DFT results

Within PBEsol ΔSCF on r2SCAN+rVV10 geometries, a surface O atom (bonded to H and Si, and to Si of the adsorbate; donating an H bond to O; 0.1 Å below the adsorbate-free surface's top heavy atom) beside intact adsorbed SiCl2 on non-crystalline SiO2 carrying 4.1 OH per nm² of surface (adsorbate coverage of 0.69 per nm²) (remark: its lab check passed, but had no case like this; one small patch, and a learned potential made the glass; the surface is metastable, as it has a lower form; at best metastable, as a reacted form is lower) is found to have a binding energy Eb of the oxygen 1s level with respect to the vacuum level of the surface without adsorbates (calibrated to one measured line) of 539.08 eV and an O 1s binding energy shift relative to the substrate peak of 0.92 eV.